Computed values

Q: What does RPBE ΔSCF on r²SCAN+rVV10 geometries give for a surface Ru atom (bonded to 6 Al and 4 Ru, and to Si of the adsorbate; 0.1 Å above the adsorbate-free surface's top heavy atom; one of 2 alike) beside intact adsorbed SiCl2 on clean RuAl(110) surface (coverage 1.00 per nm²) (remark: its lab check passed, but had no case like this; at best metastable, as a reacted form is lower)?
A: The ΔEB(Ru 3d5/2) relative to the substrate line is 0.10 eV.